Simulation summary

## FeCo2Ga (Fm-3m), Nb substituting for Fe, 1 in 8
BEEF-vdW results
net spin moment of the cell: 36.98 μB
largest spin moment on one atom: 2.793 μB

## IrMo (P4/mmm), (110) surface plane, 9.7 Å thin film
LDA (VWN) results
remark: doubtful: it includes the strain energy of another functional's geometry
surface energy: 3.7 J/m2

## Al6P5Sb (C2), Ge_Sb defect, site fraction 1/4
r2SCAN+SOC results
remark: doubtful: it includes the strain energy of another functional's geometry
substitution energy: 1.3 eV

## AcGaF6 (R-3m), (11-20) surface, 10.7 Å film
HISS results
calculated band gap: 9.6 eV